DFT results

formula & space group & case & method & result & observed \\
\hline
Cu5Be2Si2BS10 & I-4 & - & r²SCAN & net magnetic moment μ 0.00 μB per atom & - \\
Nb5Si3 & I4/mcm & (112) surface & r²SCAN & surface energy γ 2.40 J m⁻² & - \\
Al$_{2}$Y$_{6}$C (331) surface & Fm$\bar{3}$m, no. 225 & - & r²SCAN & E$_{vac}$ − E$_{F}$ 3.38 eV & - \\
Pd$_{8}$YCa$_{7}$ & Pm$\bar{3}$m, no. 221 & - & r²SCAN & net magnetic moment μ 0.00 μB per atom & - \\
NiSc4N4 & I4/mmm & - & r²SCAN & net magnetic moment μ 0.00 μB per atom & - \\
Na2Li4Lu4O9 & C2/m & - & HSE06 & theoretical direct gap E$_{g}$^dir 4.72 eV; mass per unit volume 6.45 g/cm³ & - \\
Nb$_{7}$LaO$_{19}$ & P321, no. 150 & - & r2SCANh & low-frequency dielectric constant 71.0 & - \\
Zr4AlC4O & I4/m & - & r²SCAN & mass per unit volume 6.12 g/cm³; cohesive energy per atom 7.13 eV atom⁻¹; DOS at the Fermi level 0.158 per eV per atom & - \\
orthorhombic gadolinium scandium oxide & - & - & r²SCAN & mass per unit volume 6.64 g/cm³; decomposition energy (negative if stable) -6 meV/atom; cohesive energy per atom 7.11 eV atom⁻¹ & density 6.638 g/cm³ (perovskite, from unit-cell volume) \\
HgCdAsP3 & C2 & - & r2SCAN+rVV10 & ΔE$_{f}$ -0.06 eV atom⁻¹ & - \\
BiTlO$_{2}$ & R3m, no. 160 & - & HSE06 & theoretical electronic band gap 0.48 eV & - \\
Ca3Y9Al18CrSiO48 & P1 & - & r2SCAN+U with independent particles and r2SCAN+U's gap & spread of the absorption onset energy E$_{onset}$ between polarisations 0.18 eV; IPA optical dielectric constant 3.96; absorption coefficient at 589 nm 2.43 per μm; theoretical maximum solar cell efficiency for a film 30 nm thick 3.4 % & - \\